## amorphous SiO2 with 4.1 OH per nm², tricarbonyl(cycloheptatriene)molybdenum adsorbed, 1.45 nm² cell
transition-state theory on HSE06-D3(BJ)//r2SCAN+rVV10 results
remark: not checked against measurements; one patch of a glass that a learned potential made; the slab has a lower form
Arrhenius activation energy E_a,des for desorption of the intact molecule, T = 250 °C: 1.16 eV
base-10 logarithm of the rate constant for desorption of the intact molecule in s⁻¹ at 150 °C: 5.3
base-10 logarithm of the rate constant for desorption of the intact molecule in s⁻¹ at 250 °C: 8.0
base-10 logarithm of the rate constant for desorption of the intact molecule in s⁻¹ at 350 °C: 9.8
base-10 logarithm of the rate constant for desorption of the intact molecule in s⁻¹ at 450 °C: 11.1